Computed values

We ran r2SCAN+U on Sc2V7O10 [P1] and found that its E_f is -2.6 eV/atom.